DFT results

According to r²SCAN, ordered Cu$_{2}$GeSe$_{0.5}$S$_{0.5}$Te$_{2}$ (Cm) has a density of 5.791 g/cm³, a mean distance to the nearest neighbour of 2.415 Å, a lattice constant a of 7.035 Å, a lattice constant b of 12.33 Å, a lattice constant c of 7.035 Å and a β of the conventional cell of 106.4 °.
According to r²SCAN, Ga$_{3}$Al$_{3}$IrCa (P4mm) has a density of 5.775 g/cm³, a mean distance to the nearest neighbour of 2.594 Å, a lattice constant a of 4.227 Å, a lattice constant c of 8.407 Å, a mean distance from Ga to its 5 nearest neighbours of 2.630 Å and a mean distance from Al to its 5 nearest neighbours of 2.608 Å.